Simulation summary

crystal & space group & system & method & remark & result \\
\hline
Li2In2SiS6 & Cc & neutral S vacancy (site 6 of 6), 44-atom cell, from the pure elements & r²SCAN+SOC & doubtful: it includes the strain energy of another functional's geometry & ΔE$_f$ 2.49 eV \\
CuPbTe$_2$ & P4/nmm, #129 & - & DFT (r2SCAN) & - & mean atomic volume 29.3 Å3/atom \\
C15b MgNi$_4$Pr & - & neutral nickel-on-magnesium antisite defect, 24-atom simulation cell & DFT (r2SCAN) & doubtful & DOS within ~0.4 eV of E$_F$ 1.212 states/eV per atom; spin polarisation near the Fermi level 62.65 %; M$_{tot}$ per cell 3.601 μB; maximum site-projected spin moment 1.905 μB \\
Co4Ni & I4/m & (110) surface, 7.7 Å film & DFT (r2SCAN) & doubtful: it includes the strain energy of another functional's geometry & surface energy σ 2.71 J m-2 \\
CoGa$_2$Ti & - & slab model of the (001) surface, roughly 9 angstroms thick, using the ordered phase's crystallographic axes, outermost gallium atoms replaced by silicon & rMS-RPBEl & - & work function 4.50 eV \\
AgAl$_8$ (1 1 0) & I4/mmm, #139 & 12.1-Å-thick slab & DFT (r2SCAN) & - & surface energy σ 1.07 J m-2 \\
Hf$_3$La$_4$O$_{12}$ & R$\bar{3}$, #148 & - & MACE-MPA-0 (machine-learned potential) & - & G$_{Hill}$ 72.61 GPa; polycrystalline Young's modulus (Hill) 186.9 GPa; elastic tensor component C$_{11}$ 289.9 GPa; elastic tensor component C$_{12}$ 133.3 GPa; elastic tensor component C$_{13}$ 92.24 GPa; elastic tensor component C$_{33}$ 168.8 GPa \\
A15 Nb$_3$Si & - & palladium-for-niobium substitution, substituted fraction x = 1/24 & hybrid DFT (HSE06) & - & ΔE$_{sub}$ -0.98 eV \\